ordered In0.5Al0.5P (I-4m2, No. 119), iron-on-aluminum substitution, 1 out of 8 / DFT (LDA) (remark: doubtful: the moment doesn't fit the electron count, so bands are partly filled on this k-mesh) / net spin moment of the cell: 4.134 μB / largest spin moment on one atom: 3.133 μB
ScYSi2O7 (C2, No. 5), gallium-on-silicon substitution, 1 out of 6 / DFT-PBEsol / net spin moment of the cell: 1 μB / largest spin moment on one atom: 0.284 μB
SiGe2N4 (P2_1/m, No. 11), aluminum-on-silicon substitution, 1 out of 4 / DFT-PBE (remark: doubtful: the moment doesn't fit the electron count, so bands are partly filled on this k-mesh) / net spin moment of the cell: 0.777 μB / largest spin moment on one atom: 0.159 μB
W2S3Te (P3m1), neutral W vacancy (next to 6 S), 24-atom cell / DFT-HSE06 (remark: doubtful) / net spin moment of the cell: 0.500 μB / largest spin moment on one atom: 0.062 μB
AlSc2Y3N6 (P3m1, No. 156), carbon-on-nitrogen substitution (site 2 of 6), 5.56% C-doped / DFT (LDA) (remark: doubtful: the moment doesn't fit the electron count, so bands are partly filled on this k-mesh) / net spin moment of the cell: 0.789 μB / largest spin moment on one atom: 0.417 μB
Ga2SeS (P3m1), As substituting for Se (site 1 of 2), 1 in 8 / PBE+D3(BJ) (remark: doubtful: the moment doesn't fit the electron count, so bands are partly filled on this k-mesh) / net spin moment of the cell: 0.555 μB / largest spin moment on one atom: 0.044 μB
CdPt6Li (P4/mmm, No. 123), nickel-on-cadmium substitution, 1 out of 4 / DFT-PBEsol (remark: doubtful) / net spin moment of the cell: 0.198 μB / largest spin moment on one atom: 0.150 μB
HfSnO4 (Cmmm), Sb substituting for Sn, under +3% of biaxial strain in the (001) plane ({001} on the underlying tetragonal axes), 1 in 4 / DFT-PBEsol (remark: doubtful) / net spin moment of the cell: 0.102 μB / largest spin moment on one atom: 0.026 μB